DFT results

HSE06-D3//r2SCAN+rVV10 gives SiHMe3 adsorbed on hydroxylated anatase TiO2(001), with 4.7 terminal OH per nm² (undissociated, 0.78 molecules/nm²) (remark: not checked against measurements; the real surface's reconstruction is left out) an E_slab+ads − E_slab − E_ads,free of -0.62 eV.
optB88-vdW//rev-vdW-DF2 predicts that SiH₃F* on mixed Ru/Si-terminated RuSi(110) (CsCl structure) (remark: the same calculation in rev-vdW-DF2 missed its lab check; some starts fell apart, so it may be short-lived) has a chemisorption or physisorption energy (negative if bound) of -1.48 eV and a formation energy w.r.t. HF(g) + SiH₄(g) + H₂(g) of -2.64 eV.